Simulation summary

L12 VCo3 was studied in optPBE-vdW, where its average DOS within approximately ±0.4 eV of the Fermi level equals 1.056 states/eV per atom. The neutral V_Co defect in Mo2Ru3Co3 (P-6m2, #187) (24-atom cell) was studied in HSEsol, where its average DOS within approximately ±0.4 eV of the Fermi level equals 0.522 states/eV per atom. Within r2SCAN+rVV10, the Mg_W defect in tungstenite (tungsten(IV) sulfide) (P63/mmc, #194) (1 in 8) is found to have a substitution energy of 3.35 eV. S substituting for O (site 4 of 4) in Ba3Sn2O7 (Cmmm) (1 in 14) was studied in HSE06, where its theoretical largest E_g near the Fermi energy equals 2.720 eV and its theoretical highest occupied to lowest unoccupied eigenvalue gap equals 2.720 eV. GaAl2C (P63/mmc, #194) was studied in r²SCAN, where its volume equals 13.3 A^3/atom. Within PBEsol, Sc2InSe (P63/mmc, #194) is found to have an elastic stiffness c33 of 124.8 GPa, an elastic stiffness c44 of 61.26 GPa, an isotropic Poisson ratio (VRH) of 0.269, a polycrystalline longitudinal elastic wave velocity v_l of 4.914 km s⁻¹, a S-wave velocity of the polycrystalline material of 2.762 km s⁻¹ and a θ_D from the mean sound velocity of 327.7 K. The (100) surface plane of AgSnMnTe3 (P21/m, #11) (15.1 Å film) was studied in PBEsol, where its average DOS within approximately ±0.2 eV of the Fermi level equals 0.317 states/eV per atom, its spin polarization ratio near the Fermi energy equals 88.48 % and its maximum site-projected spin moment equals 3.886 μB. Within PBEsol, ZrNiSi (Pnma, #62) is found to have a ΔE_f of -0.98 eV atom⁻¹. The (10-10) surface plane of Rh2NiZn3 (P-3m1, #164) (3.6 Å film) was studied in HSE12s, where its work function φ equals 4.51 eV. SrLa2SnO6 (P21/c, #14) was studied in PBEsol, where its ΔE_f equals -2.76 eV atom⁻¹. ReWCr10 (P-1, #2) was studied in HSE06, where its average DOS within approximately ±0.4 eV of the Fermi level equals 0.491 states/eV per atom and its ΔH_mix relative to WCr5 (C2/m) and ReCr5 (C2/m) equals -3.116 meV atom⁻¹. Within r²SCAN, the (010) surface of BaPtBi3 (Pmn21) (6.5 Å film) is found to have an average DOS within approximately ±0.2 eV of the Fermi level of 0.710 states/eV per atom. The (100) surface plane of Pd3AuIn (Cmcm, #63) (4.6 Å film) was studied in PBEsol, where its specific surface energy equals 1.38 J/m2. Within HSE06, the Be_Ru defect in hcp elemental ruthenium (P63/mmc, #194) (1 in 36) is found to have an average DOS within approximately ±0.4 eV of the Fermi level of 0.634 states/eV per atom. Pd3Te2Se2 (Cm, #8) was studied in HSE06, where its ΔE_f equals -0.38 eV atom⁻¹. η2-AlCu was studied in LDA (remark: doubtful), where its average DOS within approximately ±0.4 eV of the Fermi level equals 0.196 states/eV per atom.